Calculated properties

crystal	space group	functional	result
Y3WO7	C2221, orthorhombic	r2SCAN+U	electron effective mass 1.20 m_e
Sc5CuIn3	P63/mcm, hexagonal	r²SCAN	avg. Bader charge (Sc) 1.44 e; avg. Bader charge (Cu) -1.38 e; avg. Bader charge (In) -1.95 e
Y3Pd5	P-62m, hexagonal	r²SCAN	volume 20.1 Å³ per atom
KBa2Nb3O10	P4/mmm, tetragonal	r2SCAN shifted to the HSE06 gap	n⊥c (λ = 589 nm) 2.11; index of refraction for c-polarized light (589 nm) 2.12